Crystal  Space group  Theory  Result
hexagonal Zr<sub>5</sub>AuSb<sub>3</sub>  #193  DFT (r2SCAN)  electrons per atom (filled shells, Sb 5p) 3.6; band centre from the Fermi level (filled shells, Sb 5p) -3.66 eV
monoclinic La<sub>8</sub>IrPt<sub>2</sub>  #12  DFT (r2SCAN)  electrons per atom (filled shells, La 5d) 2.2; band centre from the Fermi level (filled shells, La 5d) -1.59 eV; electrons per atom (filled shells, La 4f) 0.1; band centre from the Fermi level (filled shells, La 4f) -1.84 eV; electrons per atom (filled shells, Ir 5d) 7.9; band centre from the Fermi level (filled shells, Ir 5d) -2.94 eV
tetragonal La<sub>2</sub>CuZn<sub>3</sub>Ge<sub>4</sub>  #115  DFT (r2SCAN)  electrons per atom (filled shells, La 5d) 2.3; band centre from the Fermi level (filled shells, La 5d) -3.21 eV; electrons per atom (filled shells, La 4f) 0.2; band centre from the Fermi level (filled shells, La 4f) -1.80 eV; electrons per atom (filled shells, Cu 3d) 9.7; band centre from the Fermi level (filled shells, Cu 3d) -3.41 eV
tetragonal Ag<sub>2</sub>FeF<sub>6</sub>  #136  r²SCAN+U  electrons per atom (filled shells, Ag 4d) 9.6; band centre from the Fermi level (filled shells, Ag 4d) -1.80 eV; electrons per atom (filled shells, Fe 3d) 5.5; band centre from the Fermi level (filled shells, Fe 3d) -6.64 eV; electrons per atom (filled shells, F 2p) 5.7; band centre from the Fermi level (filled shells, F 2p) -4.05 eV
rhombohedral Sr<sub>2</sub>Cu<sub>6</sub>Zn<sub>3</sub>  #167  DFT (r2SCAN)  electrons per atom (filled shells, Cu 3d) 9.8; band centre from the Fermi level (filled shells, Cu 3d) -2.99 eV; electrons per atom (filled shells, Zn 3d) 10; band centre from the Fermi level (filled shells, Zn 3d) -7.52 eV
Na2CeUCl8  P2/m  r²SCAN+U  electrons per atom (filled shells, Cl 3p) 5.5; band centre from the valence band top (filled shells, Cl 3p) -3.92 eV
monoclinic MgIrBr<sub>6</sub>  #12  r²SCAN+rVV10  electrons per atom (filled shells, Ir 5d) 7.4; band centre from the valence band top (filled shells, Ir 5d) -2.90 eV; electrons per atom (filled shells, Br 4p) 5.3; band centre from the valence band top (filled shells, Br 4p) -2.27 eV
Mg2Ni5AlB2  P4/mbm  DFT (r2SCAN)  electrons per atom (filled shells, Ni 3d) 8.9; band centre from the Fermi level (filled shells, Ni 3d) -2.50 eV; electrons per atom (filled shells, Al 3p) 2.7; band centre from the Fermi level (filled shells, Al 3p) -3.80 eV; electrons per atom (filled shells, B 2p) 2.9; band centre from the Fermi level (filled shells, B 2p) -4.63 eV
tetragonal BaCaAs  #139  r²SCAN+rVV10  electrons per atom (filled shells, Ba 5p) 6.0; band centre from the Fermi level (filled shells, Ba 5p) -14.43 eV; electrons per atom (filled shells, As 4s) 1.8; band centre from the Fermi level (filled shells, As 4s) -10.41 eV; electrons per atom (filled shells, As 4p) 5.0; band centre from the Fermi level (filled shells, As 4p) -2.43 eV
orthorhombic EuAlF<sub>5</sub>  #71  DFT (r2SCAN)  electrons per atom (filled shells, Eu 5d) 0.6; band centre from the valence band top (filled shells, Eu 5d) -8.65 eV; electrons per atom (filled shells, Eu 4f) 7.0; band centre from the valence band top (filled shells, Eu 4f) -0.09 eV; electrons per atom (filled shells, Al 3p) 0.5; band centre from the valence band top (filled shells, Al 3p) -9.67 eV
rhombohedral Y<sub>2</sub>Ni<sub>15</sub>Ga<sub>2</sub>  #166  DFT (r2SCAN)  electrons per atom (filled shells, Ga 4p) 2.5; band centre from the Fermi level (filled shells, Ga 4p) -4.54 eV
tetragonal C<sub>12</sub>H<sub>36</sub>Cl<sub>2</sub>P<sub>4</sub>W  #121  r²SCAN+rVV10  electrons per atom (filled shells, Cl 3p) 5.5; band centre from the valence band top (filled shells, Cl 3p) -3.65 eV
monoclinic EuAsO<sub>2</sub>I  #11  DFT (r2SCAN)  electrons per atom (filled shells, As 4p) 1.7; band centre from the valence band top (filled shells, As 4p) -6.79 eV; electrons per atom (filled shells, O 2p) 4.6; band centre from the valence band top (filled shells, O 2p) -6.11 eV; electrons per atom (filled shells, I 5p) 5.3; band centre from the valence band top (filled shells, I 5p) -3.88 eV
Ca2CuAuN  P21/m  DFT (r2SCAN)  electrons per atom (filled shells, Cu 3d) 9.7; band centre from the Fermi level (filled shells, Cu 3d) -3.19 eV; electrons per atom (filled shells, Au 5d) 9.8; band centre from the Fermi level (filled shells, Au 5d) -4.96 eV; electrons per atom (filled shells, N 2p) 4.8; band centre from the Fermi level (filled shells, N 2p) -2.82 eV
cubic Nb<sub>6</sub>Ni<sub>16</sub>Ge<sub>7</sub>  #225  DFT (r2SCAN)  electrons per atom (filled shells, Nb 4d) 4.3; band centre from the Fermi level (filled shells, Nb 4d) -2.72 eV; electrons per atom (filled shells, Ni 3d) 8.9; band centre from the Fermi level (filled shells, Ni 3d) -2.35 eV; electrons per atom (filled shells, Ge 4s) 1.3; band centre from the Fermi level (filled shells, Ge 4s) -10.40 eV
hexagonal Zr<sub>3</sub>Ni<sub>2</sub>PdZn<sub>3</sub>  #189  DFT (r2SCAN)  electrons per atom (filled shells, Zr 4d) 3.3; band centre from the Fermi level (filled shells, Zr 4d) -2.19 eV; electrons per atom (filled shells, Ni 3d) 8.8; band centre from the Fermi level (filled shells, Ni 3d) -2.31 eV; electrons per atom (filled shells, Pd 4d) 9.4; band centre from the Fermi level (filled shells, Pd 4d) -3.61 eV
orthorhombic Ti<sub>2</sub>S  #62  DFT (r2SCAN)  electrons per atom (filled shells, Ti 3d) 3.1; band centre from the Fermi level (filled shells, Ti 3d) -2.02 eV; electrons per atom (filled shells, S 3p) 4.5; band centre from the Fermi level (filled shells, S 3p) -6.42 eV
MnCr4Te8  R-3m  r²SCAN+rVV10  electrons per atom (filled shells, Mn 3d) 5.4; band centre from the Fermi level (filled shells, Mn 3d) -3.58 eV; electrons per atom (filled shells, Cr 3d) 4.9; band centre from the Fermi level (filled shells, Cr 3d) -1.99 eV; electrons per atom (filled shells, Te 5s) 1.8; band centre from the Fermi level (filled shells, Te 5s) -11.06 eV
C4H6N2OS  P212121  r²SCAN+rVV10  electrons per atom (filled shells, N 2p) 3.6; band centre from the valence band top (filled shells, N 2p) -5.02 eV; electrons per atom (filled shells, S 3p) 2.7; band centre from the valence band top (filled shells, S 3p) -5.06 eV
RuRhAl2  Fm-3m  DFT (r2SCAN)  electrons per atom (filled shells, Ru 4d) 7.7; band centre from the Fermi level (filled shells, Ru 4d) -2.12 eV; electrons per atom (filled shells, Rh 4d) 8.5; band centre from the Fermi level (filled shells, Rh 4d) -2.82 eV; electrons per atom (filled shells, Al 3p) 2.0; band centre from the Fermi level (filled shells, Al 3p) -3.92 eV
tetragonal Ti<sub>3</sub>Rh<sub>4</sub>Zn  #123  DFT (r2SCAN)  electrons per atom (filled shells, Ti 3d) 2.8; band centre from the Fermi level (filled shells, Ti 3d) -3.05 eV; electrons per atom (filled shells, Rh 4d) 8.4; band centre from the Fermi level (filled shells, Rh 4d) -3.50 eV; electrons per atom (filled shells, Zn 3d) 10; band centre from the Fermi level (filled shells, Zn 3d) -7.49 eV
monoclinic Rb<sub>2</sub>NaBP<sub>2</sub>  #12  r²SCAN+rVV10  electrons per atom (filled shells, Rb 4p) 6.0; band centre from the valence band top (filled shells, Rb 4p) -11.50 eV; electrons per atom (filled shells, B 2p) 2.5; electrons per atom (filled shells, P 3p) 4.2; band centre from the valence band top (filled shells, P 3p) -1.72 eV
tetragonal Cu<sub>12</sub>Al<sub>3</sub>Si  #123  DFT (r2SCAN)  electrons per atom (filled shells, Cu 3d) 9.7; band centre from the Fermi level (filled shells, Cu 3d) -3.57 eV; electrons per atom (filled shells, Al 3p) 2.7; band centre from the Fermi level (filled shells, Al 3p) -4.15 eV; electrons per atom (filled shells, Si 3p) 3.4; band centre from the Fermi level (filled shells, Si 3p) -4.40 eV
orthorhombic Rb<sub>2</sub>TeSe<sub>2</sub>  #44  r²SCAN+rVV10  electrons per atom (filled shells, Rb 4p) 6.0; band centre from the valence band top (filled shells, Rb 4p) -11.27 eV; electrons per atom (filled shells, Te 5s) 1.9; band centre from the valence band top (filled shells, Te 5s) -11.05 eV; electrons per atom (filled shells, Te 5p) 3.9; band centre from the valence band top (filled shells, Te 5p) -3.13 eV